Calculated properties

formula; symmetry; system; functional; remark; result
orthorhombic CuGeO3; Pmma; -1% biaxial strain in the (001) plane; MGGAC; not the ground state; maximum site-projected spin moment 0.734 μB
baddeleyite-type NbNO; P21/c; +1.5% biaxial strain in the (010) plane; r²SCAN+D3(BJ); -; "elastic strain energy 6.885 meV per atom; avg. in-plane stress (+ = tension) 6.807 GPa"
Zr2N; Pnnm; -; DFT (PBEsol); -; "electron-phonon interaction constant lambda 0.369; electron mean free path (EMFP) at 300 K 7.051 nm"
LiTlS; P3m1; -; DFT (PBEsol); -; volume per atom 23 Å³ per atom
GeSi5C6; P3m1; -; GW (G0W0@r²SCAN); -; computed minimum vertical band gap 4.233 eV
Ca2LaTaO6; R-3; ε_biax = +0.8% in the (0001) plane; DFT (PBEsol); without LO-TO splitting; top zone-centre optical mode 743 cm-1
CaTiCu2; P4/mmm; -; hybrid DFT (HSE06); doubtful: it includes the strain energy of another functional's geometry; formation energy 0.0 eV atom⁻¹
TaW3; Immm; ε_biax = -2% in the (001) plane; DFT (r2SCAN); -; volume per atom 16 Å³ per atom
ScSeCl; Pmmn; -; MS2; doubtful: it includes the strain energy of another functional's geometry; formation energy -2.0 eV atom⁻¹
AgCl3; R-3m; -; DFT (r2SCAN); -; formation energy -0.3 eV atom⁻¹
TaVTi4Ga2; I4/mmm; ε_biax = -2% in the (001) plane; DFT (r2SCAN); without LO-TO splitting; top zone-centre optical mode 277 cm-1
LaNiAl3; I-4m2; cell parameters taken from LaNiGa3; AM05; -; DOS near EF (about ±0.2 eV) 0.555 states/eV per atom